formula  symmetry  theory  result
Sr4FeRuO8  Cmmm  r2SCAN+U  1D u_rms(Sr) at 0 K 0.040 Å; 1D u_rms(Fe) at 0 K 0.038 Å; 1D u_rms(Ru) at 0 K 0.029 Å; 1D u_rms(O) at 0 K 0.061 Å
Mg4ZrN4  P-1  DFT-r2SCAN  1D u_rms(Mg) at 0 K 0.051 Å; 1D u_rms(Zr) at 0 K 0.032 Å; 1D u_rms(N) at 0 K 0.056 Å
BaAl2TeO6  C2/c  DFT-r2SCAN  1D u_rms(Ba) at 0 K 0.036 Å; 1D u_rms(Al) at 0 K 0.044 Å; 1D u_rms(Te) at 0 K 0.034 Å; 1D u_rms(O) at 0 K 0.060 Å
CoO2  C2/m  r2SCAN+U+rVV10  1D u_rms(Co) at 0 K 0.035 Å; 1D u_rms(O) at 0 K 0.051 Å
CdZnO2  P-4m2  DFT-r2SCAN  1D u_rms(Cd) at 0 K 0.042 Å; 1D u_rms(Zn) at 0 K 0.045 Å; 1D u_rms(O) at 0 K 0.057 Å
Hf2ZrC3  P-3m1  DFT-r2SCAN  1D u_rms(Hf) at 0 K 0.026 Å; 1D u_rms(Zr) at 0 K 0.030 Å; 1D u_rms(C) at 0 K 0.051 Å
pyrochlore Sm2Tc2O7  -  DFT-r2SCAN  1D u_rms(Sm) at 0 K 0.034 Å; 1D u_rms(Tc) at 0 K 0.030 Å; 1D u_rms(O) at 0 K 0.054 Å
YAgS2  P3m1  DFT-r2SCAN  1D u_rms(Ag) at 0 K 0.056 Å; 1D u_rms(Y) at 0 K 0.042 Å; 1D u_rms(S) at 0 K 0.052 Å
Ag(C4H4N2)(NO2)  C2/c  r2SCAN+rVV10  1D u_rms(Ag) at 0 K 0.053 Å; 1D u_rms(C) at 0 K 0.069 Å; 1D u_rms(O) at 0 K 0.089 Å; 1D u_rms(N) at 0 K 0.072 Å; 1D u_rms(H) at 0 K 0.138 Å
Sr3PBr3  I4132  r2SCAN+rVV10  1D u_rms(Sr) at 0 K 0.045 Å; 1D u_rms(P) at 0 K 0.053 Å; 1D u_rms(Br) at 0 K 0.052 Å
YAlO2S  P4mm  DFT-r2SCAN  1D u_rms(Y) at 0 K 0.034 Å; 1D u_rms(Al) at 0 K 0.044 Å; 1D u_rms(O) at 0 K 0.051 Å; 1D u_rms(S) at 0 K 0.048 Å
Er2MgSe4 spinel  -  r2SCAN+rVV10  1D u_rms(Er) at 0 K 0.036 Å; 1D u_rms(Mg) at 0 K 0.059 Å; 1D u_rms(Se) at 0 K 0.043 Å
LiCaGaN2  P21/c  DFT-r2SCAN  1D u_rms(Li) at 0 K 0.078 Å; 1D u_rms(Ca) at 0 K 0.046 Å; 1D u_rms(Ga) at 0 K 0.036 Å; 1D u_rms(N) at 0 K 0.054 Å
TlHgAsS3  Cmce  r2SCAN+rVV10  1D u_rms(Tl) at 0 K 0.048 Å; 1D u_rms(Hg) at 0 K 0.047 Å; 1D u_rms(As) at 0 K 0.047 Å; 1D u_rms(S) at 0 K 0.058 Å
Ba2Hf7O16  R-3  DFT-r2SCAN  1D u_rms(Ba) at 0 K 0.033 Å; 1D u_rms(Hf) at 0 K 0.027 Å; 1D u_rms(O) at 0 K 0.053 Å
TaMnFeSn  F-43m  DFT-r2SCAN  1D u_rms(Ta) at 0 K 0.029 Å; 1D u_rms(Mn) at 0 K 0.040 Å; 1D u_rms(Fe) at 0 K 0.041 Å; 1D u_rms(Sn) at 0 K 0.033 Å